HISS+SOC gives a (11-20) slab of trigonal Na2SrO2 (sodium strontium oxide) (No. 164) (thickness t = 5.6 Å) (remark: doubtful: it includes the strain energy of another functional's geometry) a surface energy σ of 1.00 J m-2. DSH gives trigonal HfSn2S3Se3 (No. 156) a calculated width of the largest electronic gap close to EF of 1.518 eV and a calculated E_gap (HOMO-LUMO) of 1.518 eV. DFT-PBEsol gives the (11-20) surface of RhSn (P63/mmc) (7.8 Å film) a work function of 4.48 eV. DFT-r2SCAN gives a neutral O vacancy (site 6 of 8) in NbTi3O8 (Cm) (36-atom cell, from the pure elements) an E_form of 5.72 eV.